With GGA-PBEsol, we obtain for RbTaP2O8 (C2/m, monoclinic) (+1% strain applied along the [001] axis) (remark: doubtful) a conduction-band effective mass of 1.20 m0.

Calculations on Ag2ZrSSe2 (Cmc2_1, orthorhombic) with GGA-PBEsol yield a formation energy of -0.62 eV/atom.

With HSE, we obtain for Hf3Ga3Al2 (Pmmm, orthorhombic) a theoretical band gap of 0.00 eV.

With LAK, we obtain for BaCaSnAs2 (Cmc2_1, orthorhombic) a theoretical band gap of 0.91 eV.

With PET-OMat-S (machine-learned potential), we obtain for Hf2IrPtCu2Al2 (P-4m2) an average volume per atom of 15.7 A^3/atom.

With PET-OMAD-S (machine-learned potential), we obtain for BaSrAgBi (F-43m, cubic) a bulk modulus B0 of 32 GPa.

Calculations on Pt2Au3 (R-3m, rhombohedral) (under 4 GPa) with GGA-PBEsol yield a DOS within ~0.2 eV of EF of 0.443 states/eV per atom.

Calculations on Y2CoNi4Si3 (P-4m2, tetragonal) (with the lattice vectors of Y2CoNi4Ge3) with r²SCAN yield a DOS within ~0.2 eV of EF of 0.643 states/eV per atom, a spin polarisation in the vicinity of the Fermi level of -11.14 % and a maximum local spin moment of 1.975 μB.

Calculations on Au5Li (P-62m, hexagonal) with r²SCAN yield an average volume per atom of 17.2 A^3/atom.

Calculations on Au2SnBi (P-6m2) (P-6m2 order with 50% unlike pairs) with HSE (remark: doubtful: it includes the strain energy of another functional's geometry) yield a formation energy of -0.07 eV/atom.

With r²SCAN, we obtain for YLuZn2P2O2 (P2/m) an average volume per atom of 16.1 A^3/atom.

With N12, we obtain for PbGe3Si14C2 (Pm) (-2% biaxial strain in the (100) plane) a strain energy per atom of 9.160 meV/atom and a ⟨σ∥⟩ (tension positive) of -3.658 GPa.